According to PET-OMAD-S+D3(BJ) (machine-learned potential), akimotoite (magnesium metasilicate) (-1.5% biaxial strain in the (11-20) plane) has a strain energy of 5.274 meV/atom and an avg. in-plane stress (+ = tension) of -6.654 GPa. At the MACE-MPA-0 (machine-learned potential) level, SnTi4SiC2 (P-6m2) (+0.5% uniaxial strain along [11-20]) shows a strain energy of 0.255 meV/atom and a uniaxial stress (tension positive) of 1.161 GPa. At the MACE-MPA-0 (machine-learned potential) level, Zn3In2Se6 (R3) (+2.25% uniaxial strain along [11-20], other dimensions held) shows a strain energy of 2.766 meV/atom and a uniaxial stress (tension positive) of 1.445 GPa. At the GAM level, scandium(III) telluride (Fddd) (+1.2% shear strain between [100] and [001]) shows a strain energy of 0.264 meV/atom and a shear stress of 0.222 GPa. At the MACE-MPA-0 (machine-learned potential) level, CdSn3S4 (Pm-3m) (-0.8% biaxial strain in the (001) plane) shows a strain energy of 1.135 meV/atom and an avg. in-plane stress (+ = tension) of -0.960 GPa. At the MACE-MPA-0 (machine-learned potential) level, Ti3Ru3IrPt2Sn3 (Imm2) (+1.5% uniaxial strain along [100]) shows a strain energy of 1.593 meV/atom and a uniaxial stress (tension positive) of 2.135 GPa. At the DFT-PBEsol level, Sn7In2 (P-31m) (+1% biaxial strain in the (0001) plane) (remark: doubtful) shows a strain energy of 2.099 meV/atom. At the CHGNet 0.3.0 (machine-learned potential) level, Mn4Sc2SiGeC2 (Amm2) (+2.25% shear strain between [100] and [001]) (remark: doubtful: it relaxed to a cell whose proportions differ from the given one's by over 8%) shows a strain energy of 0.688 meV/atom and a shear stress of 0.749 GPa. According to DFT (r2SCAN), Pd2Si5GeP4 (P1) (-3% uniaxial strain along [010]) has a strain energy of 9.359 meV/atom and a uniaxial stress (tension positive) of -5.727 GPa. At the MACE-MPA-0 (machine-learned potential) level, K2TlPO4 (Imm2) (+0.75% biaxial strain in the (001) plane) shows a strain energy of 0.433 meV/atom and an avg. in-plane stress (+ = tension) of 0.498 GPa. According to EAM (force field), Cu2Ni9Fe (P4/mmm) (+1.2% uniaxial strain along [001]) has a strain energy of 0.583 meV/atom and a uniaxial stress (tension positive) of 1.427 GPa. According to DFT (r2SCAN), Nb3Ta5 (P4/mmm) (-0.75% biaxial strain in the (001) plane) (remark: doubtful) has a strain energy of 1.921 meV/atom. According to Stillinger-Weber (force field), Zn5Cd3Se4Te4 (R3m) (-1.5% uniaxial strain along [0001]) has a strain energy of 1.455 meV/atom and a uniaxial stress (tension positive) of -1.129 GPa. At the r2SCAN+D3(BJ) level, C6H6N4O2 (P-1) (-2% biaxial strain in the (100) plane) shows a strain energy of 1.079 meV/atom and an avg. in-plane stress (+ = tension) of -1.036 GPa. At the DFT (r2SCAN) level, WSe3O12 (C2) (+2% uniaxial strain along [001]) shows a strain energy of 2.633 meV/atom and a uniaxial stress (tension positive) of 4.658 GPa. At the DFT (r2SCAN) level, Sn7Ni2La3 (Cmmm) (-2.4% uniaxial strain along [010], other dimensions held) (remark: doubtful) shows a strain energy of 6.707 meV/atom. According to Stillinger-Weber (force field), wurtzite cadmium selenide (P63mc) (+6.75% shear strain between [11-20] and [0001]) has a strain energy of 11.33 meV/atom and a shear stress of 1.933 GPa. According to CHGNet 0.3.0 (machine-learned potential), InAlCu4S6 (Cm) (+2% uniaxial strain along [001]) has a strain energy of 0.943 meV/atom and a uniaxial stress (tension positive) of 0.786 GPa. At the DFT-PBEsol level, AlGa3Zn2O8 (R-3m) (+5.4% shear strain between [1-100] and [0001]) shows a strain energy of 7.278 meV/atom and a shear stress of 4.248 GPa. At the Stillinger-Weber (force field) level, HgCd4S4Te (Cm) (+1.6% biaxial strain in the (001) plane) shows a strain energy of 4.334 meV/atom and an avg. in-plane stress (+ = tension) of 1.626 GPa. According to SevenNet-0 (machine-learned potential), Y2Pt4ZnGa3 (P-4m2) (-2.4% uniaxial strain along [110]) has a strain energy of 2.541 meV/atom and a uniaxial stress (tension positive) of -1.943 GPa. According to EAM (force field), TaMoCo4Al2 (P4/mmm) (-0.75% biaxial strain in the (001) plane) has a strain energy of 0.084 meV/atom and an avg. in-plane stress (+ = tension) of -0.115 GPa. According to SevenNet-0 (machine-learned potential), La4O3 (I4/mmm) (+1% biaxial strain in the (001) plane) has a strain energy of 2.125 meV/atom and an avg. in-plane stress (+ = tension) of 1.670 GPa. At the rigid-ion Morse (force field) level, rutile tin dioxide (-1.5% biaxial strain in the (100) plane) shows a strain energy of 5.584 meV/atom and an avg. in-plane stress (+ = tension) of -5.058 GPa. According to DFT-PBEsol, PdCoSrO6 (P-31m) (-2% uniaxial strain along [0001]) (remark: doubtful) has a strain energy of 1.441 meV/atom. According to DFT (r2SCAN), NiCuAl4 (P3m1) (-3% biaxial strain in the (10-10) plane, other dimensions held) (remark: doubtful) has a strain energy of 24.62 meV/atom. At the PET-OMAD-S+D3(BJ) (machine-learned potential) level, aluminum selenide (Pna21) (-1.6% uniaxial strain along [100]) shows a strain energy of 1.607 meV/atom and a uniaxial stress (tension positive) of -1.558 GPa. At the DFT (r2SCAN) level, wolframite-type scandium tantalate (-1.2% uniaxial strain along [010]) shows a strain energy of 1.058 meV/atom and a uniaxial stress (tension positive) of -2.142 GPa. At the DFT (r2SCAN) level, N-niobium pentoxide (+2% biaxial strain in the (001) plane, other dimensions held) shows a strain energy of 15.04 meV/atom and an avg. in-plane stress (+ = tension) of 8.092 GPa. At the PET-OMat-S (machine-learned potential) level, ReWCr10 (P-1) (+3% biaxial strain in the (001) plane, other dimensions held) shows a strain energy of 35.23 meV/atom and an avg. in-plane stress (+ = tension) of 14.50 GPa. At the PET-MAD-S 1.6 (machine-learned potential) level, In3Ga4Sb3As4 (R3m) (-1% biaxial strain in the (10-10) plane) shows a strain energy of 1.998 meV/atom and an avg. in-plane stress (+ = tension) of -1.119 GPa. According to PET-OMat-S (machine-learned potential), In4GaAsSb4 (Imm2) (+1.6% biaxial strain in the (001) plane, other dimensions held) has a strain energy of 4.537 meV/atom and an avg. in-plane stress (+ = tension) of 1.312 GPa.